| Formula | Symmetry | System | Method | Remark | Result |
|---|---|---|---|---|---|
| gaseous MnCl(CO)2⁺ | - | sextet, cation of: dicarbonylchloromanganese | ωB97X-D3(BJ) | - | Mn-Cl internuclear distance 2.135 Å; center–ligand internuclear distance R(Mn–C) 2.281 Å; angle C-Mn-C 115 deg; ∠C–Mn–Cl 123 deg |
| amorphous SiO2 with 4.1 OH per nm² | - | reaction O-[C4H12NSi]* + Hf(NO3)4 → O-Hf(NO3)3* + [C4H12NSi]NO3 at a full inhibitor layer of bis(dimethylamino)dimethylsilane (bound by SiMe2(NMe2)2 + H* → SiC4H12N* + C2H7N; 2.1 per nm²), 1.45 nm² cell, gas at 10 Pa | transition-state theory on rev-vdW-DF2//r2SCAN+rVV10 | not checked against measurements; one patch of a glass that a learned potential made; the slab has a lower form; with estimated vibrations | lg(r_net / s⁻¹) per site, competing pathways excluded, T = 150 °C -27.3; lg(r_net / s⁻¹) per site, competing pathways excluded, T = 250 °C -22.5; lg(r_net / s⁻¹) per site, competing pathways excluded, T = 350 °C -19.3 |
| (2×1)-reconstructed Ge(100) surface with each dimer atom capped by a single H | - | etch step (*Ge)2(*GeH)GeH + MeOH(g) → (*Ge)2(*GeH)Ge(OCH3) + H2(g) (MeOH replacing H), 1.28 nm² supercell | HSE06-D3(BJ)//r2SCAN+rVV10 | its k-points omit Γ, so the gap may be too wide | lowest unoccupied energy level of the slab relative to vacuum after the reaction step and removal of any gaseous product -3.46 eV |
| non-crystalline In–Ga–Zn oxide with [In]:[Ga]:[Zn] = 2:3:1 | - | Ga atom (bonded to 5 O at 1.85 to 2.19 Å), quenched, defect-free, sample ID 2 | HSE06 on r2SCAN geometries | such values missed their lab check; a learned potential made the glass | ⁷¹Ga quadrupole coupling C_Q (eQV_zz/h) 8.2 MHz |
| GaAs | F-43m | Fe on Ga's site at the Ga core of the 30° Shockley partial, Burgers vector 1/6⟨112⟩, line along ⟨110⟩, glide plane (111), core structure: glide set, with its core atoms paired along the line, one defect per 16.0 Å of line | HSE06 on r2SCAN geometries | the same calculation in r2SCAN missed its lab check in Si; includes the potential of a charged line, which depends on the cell | defect–dislocation binding energy at midgap E_F, q = +1 at the core and q = -1 in the bulk, positive for attraction 0.17 eV; segregation energy to the dislocation for charge state -1, sign chosen so that positive means attraction 0.15 eV |
| HfZrO4 | Pc | substitutional manganese on the hafnium site, ordered phase of the alloy, minimum-energy defect configuration at each q | HSE | the supercell may bias an open shell's anisotropy; not checked against measurements | formation enthalpy change ΔH_f of the defect (q = -1, E_F = E_VBM) at -1.5% hydrostatic volumetric strain -40 meV; formation enthalpy change ΔH_f of the defect (q = -1, E_F = E_VBM) at +1.5% hydrostatic volumetric strain 34 meV; formation energy at -2% (001) biaxial strain relative to the unstrained crystal, charge state -1, Fermi level at the valence band maximum -206 meV; formation energy at +2% (001) biaxial strain relative to the unstrained crystal, charge state -1, Fermi level at the valence band maximum 124 meV; ΔE_f (q = -1, E_F = E_VBM) at -1% strain under uniaxial stress along [100] -30 meV; ΔE_f (q = -1, E_F = E_VBM) at +1% strain under uniaxial stress along [100] 23 meV |
| AuAl2 | Fm-3m | Cl trapped at a vacancy of Au, Cl adjacent to 8 Al, relative to the defect-free crystal and gas-phase Cl2, pure Au as reservoir for the removed Au | r²SCAN | not checked against measurements | heat of solution without zero-point correction 2.43 eV |
| gas-phase ion-pair formation e⁻ + MoCl(OEt) → Mo(OEt)⁺ + Cl⁻ + e⁻ | - | - | CCSD(T)//ωB97X-D3(BJ) | not checked against measurements | 0 K thermochemical limit for the reaction 7.81 eV |